We ran LDA on In2Ga3AlN6 (space group P3m1) (remark: doubtful: it includes the strain energy of another functional's geometry) and found that its E_f is -0.67 eV/atom. We ran HSE06 on NbWVO9 (space group P3m1) and found that its E_f is -1.88 eV/atom. We ran SOGGA on RbMgAuTe2 (space group Cmme) and found that its E_f is -0.63 eV/atom. We ran PBEsol on Ba4Hf3PbO12 (space group P4/mmm) and found that its E_f is -3.01 eV/atom. When CaS3 (space group Aea2) is calculated with BLYP (remark: doubtful: it includes the strain energy of another functional's geometry), the E_f is -0.96 eV/atom. When LaW2Si2C (space group P4/mmm) is calculated with PET-OMAD-S (machine-learned potential), the E_f is -0.41 eV/atom. We ran LAK on Hg4SSe2Te (space group I-42m) (remark: doubtful: it includes the strain energy of another functional's geometry) and found that its E_f is -0.03 eV/atom. When BaBe2As2 (space group I4/mmm) is calculated with HSE06 (remark: doubtful: it includes the strain energy of another functional's geometry), the E_f is -0.76 eV/atom.